DFT results

At the MACE-MPA-0 (machine-learned potential) level, Co2Fe8Mn (C2/m) shows a volume of 12 Å³/atom.